Relaxed structures from a DFT study of Ta on Si's site in SiGe (F-43m); an ordered alloy

They can include metastable forms, forms that only their symmetry keeps from distorting, and reference structures, such as a clean host or a free molecule. Many lattices were held, and may come from another functional. Learned potentials proposed many of the starting structures, and made any amorphous part.

A supercell with the defect (108 Ge, 107 Si and 1 Ta atoms, charge -1, net moment 2 μB), relaxed in HSE06:
216
Lattice="-0.0001 0 -16.6403 16.6402 0 0.0001 0 -16.6402 0" pbc="T T T"
Ge 16.572 -16.572 -16.574
Ge 8.32 -13.866 -16.638
Ge 5.548 -11.093 -16.638
Ge 11.084 -11.084 -16.638
Ge 8.329 -8.33 -16.638
Ge 13.866 -8.321 -16.638
Ge 11.092 -5.548 -16.638
Ge 2.842 -2.842 -16.571
Si 6.93 -15.257 -15.257
Si 12.48 -15.252 -15.252
Si 4.157 -12.483 -15.257
Si 9.706 -12.48 -15.252
Si 15.252 -12.48 -15.252
Si 1.387 -9.707 -15.253
Si 6.934 -9.708 -15.252
Si 12.48 -9.707 -15.252
Si 4.161 -6.934 -15.252
Si 9.707 -6.934 -15.252
Si 15.257 -6.93 -15.257
Si 6.934 -4.162 -15.252
Si 12.483 -4.157 -15.257
Si 9.707 -1.387 -15.253
Si 1.376 -15.229 -15.229
Si 1.399 -4.187 -15.227
Si 4.186 -1.399 -15.227
Si 15.228 -1.376 -15.229
Ge 5.545 -13.869 -13.869
Ge 11.093 -13.867 -13.866
Ge 2.775 -11.093 -13.866
Ge 8.319 -11.095 -13.865
Ge 13.867 -11.094 -13.866
Ge -0.001 -8.321 -13.866
Ge 5.548 -8.321 -13.866
Ge 11.095 -8.319 -13.866
Ge 8.321 -5.547 -13.866
Ge 13.869 -5.545 -13.869
Ge 0.002 -2.773 -13.874
Ge 11.093 -2.775 -13.866
Ge 2.772 -0.002 -13.874
Ge 8.321 0.001 -13.866
Ge 0.004 -13.843 -13.843
Ge 2.77 -5.571 -13.842
Ge 5.571 -2.77 -13.842
Ge 13.843 -0.004 -13.843
Si 4.157 -15.257 -12.483
Si 9.706 -15.253 -12.48
Si 15.252 -15.252 -12.479
Si 1.388 -12.464 -12.464
Si 6.932 -12.482 -12.482
Si 12.481 -12.481 -12.48
Si 4.161 -9.707 -12.479
Si 9.707 -9.707 -12.48
Si 15.253 -9.706 -12.48
Si 1.386 -6.95 -12.464
Si 6.933 -6.933 -12.48
Si 12.482 -6.932 -12.482
Si 4.161 -4.161 -12.479
Si 9.708 -4.161 -12.48
Si 15.257 -4.157 -12.483
Si 1.386 -1.387 -12.484
Si 6.95 -1.386 -12.464
Si 12.464 -1.387 -12.464
Ge 11.085 -16.638 -11.084
Ge 2.775 -13.866 -11.093
Ge 8.319 -13.866 -11.094
Ge 13.866 -13.866 -11.093
Ge -0.002 -11.085 -11.085
Ge 5.548 -11.095 -11.094
Ge 11.094 -11.094 -11.093
Ge 2.775 -8.329 -11.084
Ge 8.32 -8.32 -11.094
Ge 13.866 -8.319 -11.095
Ge -0.001 -5.548 -11.093
Ge 5.547 -5.547 -11.093
Ge 11.095 -5.548 -11.095
Ge 2.772 -2.772 -11.096
Ge 8.329 -2.775 -11.084
Ge 13.866 -2.775 -11.093
Ge 0.001 -0.001 -11.095
Ge 5.548 0.001 -11.093
Si 1.387 -15.254 -9.707
Si 6.934 -15.253 -9.707
Si 12.48 -15.253 -9.706
Si 4.161 -12.48 -9.707
Si 9.707 -12.481 -9.706
Si 15.253 -12.48 -9.706
Si 1.387 -9.707 -9.707
Si 6.933 -9.707 -9.707
Si 12.481 -9.707 -9.706
Si 4.161 -6.934 -9.706
Si 9.707 -6.933 -9.707
Si 15.253 -6.934 -9.707
Si 1.387 -4.16 -9.707
Si 6.934 -4.161 -9.706
Si 12.48 -4.161 -9.707
Si 4.16 -1.387 -9.707
Si 9.707 -1.387 -9.707
Si 15.253 -1.387 -9.707
Ge -0.001 -13.866 -8.321
Ge 5.547 -13.867 -8.32
Ge 11.095 -13.866 -8.318
Ge 2.775 -11.084 -8.329
Ge 8.32 -11.094 -8.32
Ge 13.866 -11.095 -8.318
Ge 5.548 -8.319 -8.319
Ge 11.094 -8.32 -8.32
Ge 16.638 -8.329 -8.329
Ge 2.775 -5.547 -8.321
Ge 8.319 -5.548 -8.318
Ge 13.867 -5.547 -8.32
Ge 0 -2.773 -8.318
Ge 5.548 -2.776 -8.321
Ge 11.084 -2.775 -8.329
Ge 2.773 -0.001 -8.318
Ge 8.329 0.002 -8.329
Ge 13.866 0.001 -8.321
Si 1.386 -12.463 -6.95
Si 4.162 -15.253 -6.933
Si 9.707 -15.253 -6.934
Si 15.257 -15.257 -6.93
Si 6.933 -12.481 -6.933
Si 12.482 -12.482 -6.931
Si 4.161 -9.706 -6.934
Si 9.707 -9.707 -6.933
Si 15.253 -9.707 -6.933
Si 1.387 -6.949 -6.95
Si 6.932 -6.932 -6.932
Si 12.48 -6.933 -6.933
Si 4.157 -4.157 -6.93
Si 9.707 -4.161 -6.933
Si 15.252 -4.162 -6.933
Si 1.387 -1.387 -6.93
Si 6.95 -1.388 -6.949
Si 12.463 -1.386 -6.95
Ge 2.77 -13.842 -5.571
Ge 0.004 -5.571 -5.57
Ge 13.842 -2.77 -5.571
Ge 5.571 -0.005 -5.57
Ge 8.321 -13.867 -5.547
Ge 13.869 -13.869 -5.544
Ge -0.001 -11.093 -5.548
Ge 5.547 -11.094 -5.547
Ge 11.095 -11.095 -5.547
Ge 2.775 -8.32 -5.548
Ge 8.319 -8.319 -5.548
Ge 13.866 -8.321 -5.547
Ge 5.545 -5.545 -5.545
Ge 11.094 -5.547 -5.547
Ge 2.772 -2.772 -5.542
Ge 8.321 -2.776 -5.547
Ge 0.002 -0.001 -5.541
Ge 11.093 0.001 -5.547
Si 6.934 -15.252 -4.161
Si 12.483 -15.257 -4.156
Si 1.398 -15.227 -4.187
Si 4.162 -12.48 -4.161
Si 9.707 -12.48 -4.161
Si 15.257 -12.483 -4.156
Si 1.387 -9.707 -4.16
Si 6.934 -9.706 -4.161
Si 12.48 -9.708 -4.161
Si 4.157 -6.93 -4.156
Si 9.706 -6.934 -4.161
Si 15.252 -6.935 -4.161
Si 1.376 -4.185 -4.185
Si 6.93 -4.157 -4.156
Si 12.48 -4.162 -4.161
Si 4.184 -1.376 -4.185
Si 9.707 -1.387 -4.16
Si 15.227 -1.397 -4.187
Ge 2.839 -16.573 -2.841
Ge 0.002 -13.872 -2.772
Ge 11.093 -13.866 -2.775
Ge 5.571 -13.844 -2.769
Ge 2.773 -11.095 -2.773
Ge 8.329 -11.085 -2.775
Ge 13.866 -11.093 -2.775
Ge 0.001 -8.319 -2.772
Ge 5.548 -8.321 -2.775
Ge 11.085 -8.329 -2.775
Ge 13.843 -5.572 -2.769
Ge 2.773 -5.54 -2.771
Ge 8.321 -5.548 -2.774
Ge 5.54 -2.773 -2.771
Ge 11.095 -2.773 -2.772
Ge 16.572 -2.839 -2.841
Ge 8.318 -0.001 -2.772
Ge 13.873 -0.001 -2.772
Si 9.707 -15.253 -1.386
Si 4.185 -15.228 -1.398
Si 15.226 -15.226 -1.376
Si 1.387 -12.483 -1.387
Si 6.949 -12.464 -1.386
Si 12.463 -12.463 -1.388
Si 4.16 -9.707 -1.386
Si 9.707 -9.707 -1.387
Si 15.253 -9.707 -1.386
Si 6.95 -6.95 -1.387
Si 1.387 -6.929 -1.387
Si 12.464 -6.95 -1.386
Si 4.187 -4.187 -1.374
Si 9.707 -4.16 -1.386
Si 15.228 -4.184 -1.398
Ta 1.388 -1.388 -1.385
Si 6.929 -1.386 -1.387
Si 12.483 -1.387 -1.387
Ge 2.772 -13.872 -0.001
Ge 13.842 -13.842 -0.003
Ge 0.001 -11.095 0
Ge 2.773 -8.318 -0.001
Ge 5.572 -5.572 -0.003
Ge 0.002 -5.54 -0.001
Ge 8.318 -2.772 -0.001
Ge 13.872 -2.772 -0.002
Ge 5.54 -0.002 -0.001
Ge 11.095 0 0
